Calculated properties

reconstructed OH-terminated amorphous SiO₂ surface with 1.4 HCl/nm² added, recoil ejection of H2O from the surface, kick along the outward normal to the group H2O as a whole, which has no covalent bonds to the surface and whose O lies 2.30 Å below the highest atom, 1.45 nm² cell at 0 K, one trajectory after a recoil of 1.096 eV
functional: r2SCAN molecular dynamics
remark: may be off, as the trajectory didn't conserve energy well; a learned potential made the glass
change in H₂O height from 0 to 16.3 fs: 0.55 Å
change in H₂O height from 0 to 31.3 fs: 1.02 Å
change in H₂O height from 0 to 47.8 fs: 1.53 Å
change in H₂O height from 0 to 65.09 fs: 2.03 Å
change in H₂O height from 0 to 83.91 fs: 2.52 Å
change in H₂O height from 0 to 104.91 fs: 3.00 Å